compound	symmetry	functional	remark	mixing enthalpy with respect to Fm-3m CaO and Fm-3m ZnO [meV per atom]
ZnCaO2	P4/mmm	AM05	doubtful: the cell and its end members may not have kept one structure	108.7